First-principles data

We ran DFT (PBE) on Cs2NaAlAs2 (space group #72) and found that its formation energy is -0.6 eV per atom.
When WSb2O6 (space group Fmm2) is calculated with optB86b-vdW, the formation energy is -1.8 eV per atom.
When LiIrS2 (space group P-3m1) is calculated with hybrid DFT (HSE06), the formation energy is -0.9 eV per atom.
When KNa2CuGe4 (space group Pmmn) is calculated with DFT (PBE), the formation energy is -0.2 eV per atom.
We ran DFT (r2SCAN) on Rb2Be2O3 (space group #14) and found that its formation energy is -2.2 eV per atom.
We ran r²SCAN+rVV10 on Cs2Mn4Sb3H (space group #38) and found that its formation energy is -0.3 eV per atom.
When SrCdO2 (space group #166) is calculated with r²SCANh, the formation energy is -2.1 eV per atom.
We ran r²SCAN+rVV10 on Hf5Sn2Te4S8 (space group #12) and found that its formation energy is -1.3 eV per atom.
When CoCl2 (space group #136) is calculated with DFT (PBE), the formation energy is -0.6 eV per atom. In the lab, CoCl2 (R-3m) shows a formation enthalpy of -76.9 kcal/mol (298 K).
When CaScO2Cl (space group #12) is calculated with hybrid DFT (HSE06), the formation energy is -3.2 eV per atom.
We ran r²SCAN+rVV10 on Hf3Te2S4 (space group P-3m1) and found that its formation energy is -1.5 eV per atom.
When LiNi3H4 (space group #139) is calculated with DFT (r2SCAN), the formation energy is -0.1 eV per atom.
When Mn2V4O13 (space group #2) is calculated with r²SCAN+U, the formation energy is -2.2 eV per atom.
We ran optB86b-vdW on HoYSc2O6 (space group #38) and found that its formation energy is -3.7 eV per atom.
When RaCO3 (space group #186) is calculated with DFT (r2SCAN), the formation energy is -2.4 eV per atom.
We ran DFT (r2SCAN) on Mn7O8(AsO4) (space group #216) and found that its formation energy is -1.9 eV per atom.
When Na2RhGeO6 (space group #146) is calculated with DFT (r2SCAN), the formation energy is -1.4 eV per atom.
When Fe3SiO5 (space group #162) is calculated with r²SCAN+U, the formation energy is -1.8 eV per atom.
We ran r²SCAN+rVV10 on Pb2GaCl7 (space group #11) and found that its formation energy is -1.4 eV per atom.
When In7Si8O16Se7 (space group #174) is calculated with r²SCAN+rVV10, the formation energy is -2.1 eV per atom.
We ran r²SCAN+rVV10 on double perovskite Ba2YBiO6 (space group #225) and found that its formation energy is -2.7 eV per atom.
We ran r²SCANh on Pb2HfTiO6 (space group #99) and found that its formation energy is -2.6 eV per atom.
When SmCu2In (space group Fm-3m) is calculated with DFT (r2SCAN), the formation energy is -0.4 eV per atom.
When BaMnAs2 (space group #38) is calculated with DFT (r2SCAN), the formation energy is -1.0 eV per atom.
When K (space group #225) is calculated with DFT (r2SCAN), the formation energy is 0.0 eV per atom.
When NaNiSn (space group P21/c) is calculated with DFT (r2SCAN), the formation energy is 0.0 eV per atom.
We ran DFT (r2SCAN) on KCu2TaSe4 (space group #40) and found that its formation energy is -0.9 eV per atom.
When Ti4CuP3 (space group #162) is calculated with DFT (PBEsol), the formation energy is -0.9 eV per atom.
When Ge3O4F4 (space group #14) is calculated with r²SCAN+rVV10, the formation energy is -2.2 eV per atom.
When Ga2SiTe (space group #122) is calculated with DFT (PBE), the formation energy is -0.1 eV per atom.
We ran hybrid DFT (HSE06) on BaCO3 (space group P-421m) and found that its formation energy is -2.3 eV per atom. Experiment gives BaCO3 (Pnma) a formation enthalpy of -1216 kJ/mol (298 K).
We ran DFT (r2SCAN) on KBeSb (space group P-6m2) and found that its formation energy is -0.4 eV per atom.